Simulation summary

surface step CH2CH* + O* → CH2C* + OH* on the (110) face of molybdenum
functional: harmonic transition-state theory on optB88-vdW//rev-vdW-DF2
remark: the same calculation in rev-vdW-DF2 missed its lab check on barriers
log10 of the forward rate constant in s⁻¹ (200 °C, per site at unit coverages): -2.2
log10 of the forward rate constant in s⁻¹ (300 °C, per site at unit coverages): 0.5
log10 of the forward rate constant in s⁻¹ (400 °C, per site at unit coverages): 2.4
log10 of the backward rate constant in s⁻¹ (300 °C, per site at unit coverages): 8.2

CHCO(ads) → CHC(ads) + O(ads) on the W(110) surface
functional: harmonic transition-state theory on rev-vdW-DF2
remark: this method missed its lab check on barriers
log10 of the forward rate constant in s⁻¹ (200 °C): 5.1
log10 of the forward rate constant in s⁻¹ (300 °C): 6.5
log10 of the forward rate constant in s⁻¹ (400 °C): 7.4
log10 of the backward rate constant in s⁻¹ (300 °C, per site at unit coverages): -11.5